orthorhombic CaSnTeO6 (space group #33) was studied in HSE06, where its computed bandgap equals 3.9 eV. C49 ZrSi2(021) was studied in r2SCAN (remark: on (021), next to Si and Zr), where its kinetic barrier to dissociative adsorption of H2 gas with the r2SCAN meta-GGA equals 0.26 eV, its kinetic barrier to dissociation of surface-bound H2 with the r2SCAN meta-GGA equals 0.34 eV, its r2SCAN transition-state energy for H2 dissociation equals 0.26 eV and its E_FS(H2 dissociation, adjacent fragments, r²SCAN) equals -0.07 eV. orthorhombic CrTi2O6(100) (space group #65) was studied in learned potential, on a structure that it relaxed and DFT didn't, where its E_ads(O) from an ML potential on its own relaxed geometry without DFT relaxation equals 3.72 eV, its E_ads(Cl) from an ML potential on its own relaxed geometry without DFT relaxation equals 0.40 eV and its adsorption energy of O relative to that of Cl from a machine-learned potential, on a structure relaxed with that potential rather than DFT equals 3.32 eV. cubic Mn5O8 (space group #212) was studied in r2SCAN+U, where its computed bandgap equals 1.6 eV. Within r2SCAN, monoclinic V3Mn5Si16(010) (space group #11) is found to have a WF of 4.8 eV. The (130) surface of Sc20O19 (space group I4/m) was studied in r2SCAN+rVV10, where its surface energy equals 1.4 J m-2. ThHfTa2N6 (space group Pmc21) was studied in r2SCAN, where its shear modulus of elasticity equals 106 GPa and its Young's modulus E equals 276 GPa. Within r2SCAN, cubic MgNi2Ga(110) (space group #225) (spin polarisation off) is found to have a WF of 4.3 eV.